Q: What does DFT (r2SCAN) give for Gd6Si3B [Amm2, orthorhombic]?
A: The bulk modulus is 71 GPa.

Task: estimate the r2SCAN+U result for ZrVO3 [R3c, rhombohedral].
Answer: bulk modulus 174 GPa